We ran GW (G0W0 from PBE) on BaPbZr2O6 in P4/mmm (+1% biaxial strain in the (001) plane) and found that its calculated E$_{gap}$ is 3.94 eV.
When low-temperature Na$_{2}$Ti$_{3}$Cl$_{8}$ is calculated with HSEsol, the calculated E$_{gap}$ is 1.54 eV.